Computed values

We ran PBEsol ΔSCF on r²SCAN geometries on Ge on Ga's site next to Mg on Ga's site in beta-Ga2O3 (C2/m) (charge 0, on the Ga site with 4 O at 1.84 to 1.87 Å and the Ga site with 6 O at 1.94 to 2.07 Å, atom: Mg with 6 O at 1.98 to 2.12 Å, part of the defect) (remark: such values missed their lab check, which had only other elements; the frozen core may make Mg's shifts 10 to 20% too large) and found that its Mg 2p XPS chemical shift vs. Mg on the Ga site (q = -1) is 0.43 eV.
We ran HSE06 ΔSCF on r²SCAN geometries on Mg on C's site next to Mg on C's site in C (Fd-3m) (charge -2, atom: Mg with 6 C at 1.94 to 2.29 Å and 1 Mg at 2.12 Å, part of the defect) (remark: such values missed their lab check, which had only other elements; one k-point can split like atoms by about 0.3 eV; the frozen core may make Mg's shifts 10 to 20% too large) and found that its Mg 2p XPS chemical shift vs. Mg on the C site (q = -2) is 1.20 eV.
When a complex of a N-on-O substitution and a B-on-Mg substitution (N_O–B_Mg) in MgO (charge -2, atom: Mg with 5 O at 2.06 to 2.15 Å, 1 N at 2.17 Å and 1 B at 2.51 Å, 2.2 Å from the defect) is calculated with HSE06 ΔSCF on r²SCAN geometries (remark: such values missed their lab check, which had only other elements; the frozen core may make Mg's shifts 10 to 20% too large), the Mg 2p core-level binding energy shift from the defect-free crystal is -0.78 eV.
We ran PBEsol ΔSCF on r²SCAN geometries on a complex of a Mg-on-B substitution and a Mg-on-B substitution (Mg_B–Mg_B) in hexagonal BN (at the measured lattice, charge 0, atom: Mg with 4 N at 1.98 to 2.24 Å, part of the defect) (remark: such values missed their lab check, which had only other elements; the frozen core may make Mg's shifts 10 to 20% too large) and found that its Mg 2p XPS chemical shift vs. Mg on the B site (q = -1) is 2.61 eV.
When a complex of a Mg-on-Ga substitution and an As antisite on the Ga site (Mg_Ga–As_Ga) in GaAs (charge +1, atom: Mg with 4 As at 2.52 to 2.59 Å, part of the defect) is calculated with PBEsol ΔSCF on r²SCAN geometries (remark: such values missed their lab check, which had only other elements; one k-point can split like atoms by about 0.3 eV; the frozen core may make Mg's shifts 10 to 20% too large), the Mg 2p XPS chemical shift vs. Mg on the Ga site (q = -1) is 0.51 eV.
We ran r²SCAN ΔSCF on a complex of a Si antisite on the N site and a Mg-on-Si substitution (Si_N–Mg_Si) in beta-Si3N4 (P63/m, no. 176) (charge -1, on the N site with 3 Si at 1.73 Å, atom: Mg with 4 N at 1.92 to 2.50 Å and 1 Si at 2.50 Å, part of the defect) (remark: such values missed their lab check, which had only other elements; the frozen core may make Mg's shifts 10 to 20% too large) and found that its Mg 2p XPS chemical shift vs. Mg on the Si site (q = -2) is 1.16 eV, its initial-state component of the Mg 2p XPS chemical shift, referenced to magnesium substituting for silicon in the -2 charge state is 1.32 eV and its core-hole screening contribution to the Mg 2p binding-energy shift with respect to substitutional Mg_Si with charge -2 is -0.16 eV.